Computed values

## BN (boron nitride) (Fmm2, orthorhombic), (010) biaxial strain, ε = -1.2%
rev-vdW-DF2 results
energy relative to the unstrained cell: 9.153 meV/atom
mean in-plane stress, positive in tension: -13.73 GPa

## Cu2SnS3 (dicopper tin trisulfide) (Cc, monoclinic), +2% (001) biaxial strain, out-of-plane dimension fixed
PET-OMat-S (machine-learned potential) results
energy relative to the unstrained cell: 7.383 meV/atom
mean in-plane stress, positive in tension: 2.764 GPa

## NiZnAl2 intermetallic (P2_1/m, monoclinic), (010) biaxial strain, ε = -1%
PET-OMat-S (machine-learned potential) results
energy relative to the unstrained cell: 1.644 meV/atom
mean in-plane stress, positive in tension: -1.740 GPa

## lithium cobalt niobium oxide (Li2Co3NbO8) (P6_3mc, hexagonal), +2.4% strain along [11-20], no Poisson relaxation
GGA-PBE results
energy relative to the unstrained cell: 4.198 meV/atom
uniaxial stress, positive in tension: 6.236 GPa

## Zr5TiN6 (C2/m), +3% uniaxial strain along [001]
PET-OMat-S (machine-learned potential) results
energy relative to the unstrained cell: 9.648 meV/atom
uniaxial stress, positive in tension: 8.803 GPa

## γ-P3N5 (Imm2), -2.4% biaxial strain in the (001) plane
PET-OMat-S+D3(BJ) (machine-learned potential) results
energy relative to the unstrained cell: 19.55 meV/atom
mean in-plane stress, positive in tension: -14.78 GPa

## WGeSi (Cmcm, orthorhombic), uniaxial strain ε = +0.8% along [100]
SCAN results
energy relative to the unstrained cell: 1.170 meV/atom
uniaxial stress, positive in tension: 3.368 GPa

## tin lead selenide (SnPb3Se4) (Cmmm, orthorhombic), +1.5% (001) biaxial strain, out-of-plane dimension fixed
GGA-PBE results
energy relative to the unstrained cell: 3.797 meV/atom
mean in-plane stress, positive in tension: 1.485 GPa